DFT results

At the WC level, Nb (Fddd) (under 6 GPa pressure) shows a density of states within about 0.2 eV of the Fermi energy of 1.062 states/eV per atom and an average band velocity magnitude at E$_F$ of 5.860 10⁵ m/s.